Simulation summary

| compound | space group | case | theory | remark | result |
|---|---|---|---|---|---|
| WTiO₄ | #14 | - | GGA-PBE | - | density of states within about 0.4 eV of the Fermi energy 0.552 states/eV per atom |
| CaZrCo4Si4 | C2/m | - | r²SCAN | - | density of states within about 0.4 eV of the Fermi energy 0.475 states/eV per atom |
| Cu₃PAs | #25 | - | LDA | - | density of states within about 0.4 eV of the Fermi energy 0.482 states/eV per atom |
| WC-type TaC | P-6m2 | - | LDA | - | density of states within about 0.4 eV of the Fermi energy 0.718 states/eV per atom; largest normal-mode wavenumber at the simulation cell's Brillouin-zone center 551.2 cm^-1 |
| TaMoSe4 | P-6m2 | As substituting for Se (next to 3 Mo), 1 in 16 | r2SCAN+rVV10 | doubtful | density of states within about 0.4 eV of the Fermi energy 0.475 states/eV per atom |
| TaNb | P4/nmm | Hf substituting for Ta (next to 4 Nb and 4 Ta), 25% Hf | GGA-PBE | - | density of states within about 0.4 eV of the Fermi energy 1.433 states/eV per atom |
| TiTaGe₂Si₂ | #5 | - | optB88-vdW | - | density of states within about 0.4 eV of the Fermi energy 0.333 states/eV per atom |
| V₂CrTa₃C₆ | #174 | - | revPBE | - | density of states within about 0.4 eV of the Fermi energy 0.530 states/eV per atom; mixing energy relative to VTaC₂ and CrTaC₂ in the P6̄ structure -23.40 meV per atom |
| FeB-type titanium monosilicide | #62 | Bi substituting for Si (Bi_Si), substituted fraction x = 1/16 | RPBE | - | density of states within about 0.4 eV of the Fermi energy 0.453 states/eV per atom |
| TiPt₃Si₄ | #6 | Ge substituting for Si (Ge_Si) (site 2 of 4), substituted fraction x = 1/16 | r²SCAN | - | density of states within about 0.4 eV of the Fermi energy 0.441 states/eV per atom |
| CoNi₃Si₄ | #11 | - | vdW-DF-cx | - | density of states within about 0.4 eV of the Fermi energy 0.295 states/eV per atom |
| Zn₄ZrP₂As₂ | #123 | neutral P-on-Zn antisite defect (P_Zn), simulation box of 36 atoms | GGA-PBE | - | density of states within about 0.4 eV of the Fermi energy 0.213 states/eV per atom |
| CaCo₂As₂ | #139 | Ge substituting for As (Ge_As), dopant: Ge, 10% | GGA-PBEsol | - | density of states within about 0.4 eV of the Fermi energy 0.670 states/eV per atom; total spin magnetic moment of the cell 6.235 Bohr magnetons; largest on-site spin moment 0.644 Bohr magnetons |
| ordered LiFeP₀.₅As₀.₅ | #99 | neutral As-site vacancy (V_As), simulation box of 24 atoms | GGA-PBEsol | - | density of states within about 0.4 eV of the Fermi energy 0.536 states/eV per atom; electron spin polarization in an energy window around EF -23.74 %; total spin magnetic moment of the cell 5.483 Bohr magnetons; largest on-site spin moment 1.761 Bohr magnetons |
| ordered PtS₀.₅Se₁.₅ | #6 | Sb substituting for Pt (Sb_Pt) (next to 2 S and 4 Se), dopant: Sb, 12.5% | r2SCAN+D3(BJ) | - | density of states within about 0.4 eV of the Fermi energy 0.284 states/eV per atom |
| cubic cobalt diselenide | - | Cl substituting for Se (Cl_Se), dopant: Cl, 12.5% | GGA-PBE | - | density of states within about 0.4 eV of the Fermi energy 0.625 states/eV per atom; electron spin polarization in an energy window around EF 7.91 %; total spin magnetic moment of the cell 2.825 Bohr magnetons; largest on-site spin moment 0.701 Bohr magnetons |
| Nb₆CN₂ | #162 | - | GGA-PBEsol | - | density of states within about 0.4 eV of the Fermi energy 0.380 states/eV per atom |
| NbMo₃S₈ | #25 | - | PBE+D3(BJ) | doubtful | density of states within about 0.4 eV of the Fermi energy 0.241 states/eV per atom |
| L10 PdPt | - | - | GGA-PBE | doubtful | density of states within about 0.4 eV of the Fermi energy 1.537 states/eV per atom |
| ordered Hf₀.₅Zr₁.₅NbN₃ | #187 | - | r²SCAN | - | density of states within about 0.4 eV of the Fermi energy 0.342 states/eV per atom |
| ThRhGa | #157 | - | GGA-PBEsol | - | density of states within about 0.4 eV of the Fermi energy 0.642 states/eV per atom |
| NbMoS₄ | #187 | - | GFN1-xTB (tight binding) | - | density of states within about 0.4 eV of the Fermi energy 0.469 states/eV per atom |
| nickel | #225 | neutral N interstitial defect (Nᵢ), simulation box of 27 atoms | GGA-PBE | - | density of states within about 0.4 eV of the Fermi energy 1.517 states/eV per atom; electron spin polarization in an energy window around EF -57.60 %; total spin magnetic moment of the cell 13.79 Bohr magnetons; largest on-site spin moment 0.666 Bohr magnetons |
| ordered Zr₀.₅Ti₀.₅Si₂ | #38 | neutral Ti-site vacancy (V_Ti), simulation box of 30 atoms | GGA-PBEsol | - | density of states within about 0.4 eV of the Fermi energy 0.255 states/eV per atom |
| ScCuSi | #189 | - | LDA | - | density of states within about 0.4 eV of the Fermi energy 0.253 states/eV per atom |
| Co₂NiSi₆ | #164 | - | GGA-PBEsol | - | density of states within about 0.4 eV of the Fermi energy 0.256 states/eV per atom |
| AlNbCSi | R3m | neutral Si-on-Al antisite, 28-atom cell | GGA-PBEsol | - | density of states within about 0.4 eV of the Fermi energy 0.281 states/eV per atom |
| Ni₅Al₃ | #65 | Cu substituting for Ni (Cu_Ni) (next to 6 Al and 7 Ni), 20% Cu doping, -2% biaxial strain in the (001) plane ({110} in the parent tetragonal cell) | revTPSS | - | density of states within about 0.4 eV of the Fermi energy 0.471 states/eV per atom |
| CuCdHfSnO6 | R3 | - | r2SCAN+rVV10 | - | density of states within about 0.4 eV of the Fermi energy 0.245 states/eV per atom; electron spin polarization in an energy window around EF -99.90 %; largest on-site spin moment 0.671 Bohr magnetons |
| Ni5Zn2Al3 | P4/mmm | - | r²SCAN | - | density of states within about 0.4 eV of the Fermi energy 0.452 states/eV per atom |
| hexagonal antiperovskite LiBa₃N | - | neutral N-site vacancy (V_N), simulation box of 30 atoms | r²SCAN | - | density of states within about 0.4 eV of the Fermi energy 0.871 states/eV per atom |
| Ti₃CN₂ | #164 | - | GGA-PBEsol | - | density of states within about 0.4 eV of the Fermi energy 0.355 states/eV per atom |